Computed values

Compound	Symmetry	System	Theory	Remark	Result
(010)-oriented Fe$_3$CoNi$_2$ surface	C2/m	5.4 Å film	PBE	-	workfunction 4.66 eV
(100)-oriented MoSi2-type FeAl$_2$ surface	-	4.5 Å film	r2SCAN+rVV10	doubtful: it includes the strain energy of another functional's geometry	surface energy 3.06 J m-2
(100)-oriented HfGeO$_4$ surface	Cmmm	13.1 Å film	optB88-vdW	-	ionization potential (IP) 8.00 eV
SnPt$_2$Se$_6$	P$\bar{3}$m1	neutral O at an interstitial site, 36-atom cell, from the pure elements	LDA	doubtful: it includes the strain energy of another functional's geometry	E$_f$ -0.67 eV